Calculated properties

Compound & System & Theory & Remark & Fermi level, counted upwards from the conduction band minimum, at which the ion takes two electrons and parts into a neutral O vacancy and a distant ion (charge +1) [eV] \\
\hline
F_O in low-density a-InGaZnO₄ (4.75 g/cm³) & at an O site with original In–O bond lengths of 2.11, 2.14 and 2.26 Å & HISS & a learned potential made the glass; not checked against measurements; one site in one model & -0.04 \\